formula; symmetry; method; ΔHf [eV per atom]
Ag3RuO4; P4122; r²SCAN; -0.54
FeSb2O6; P42/mnm; r²SCAN; -1.55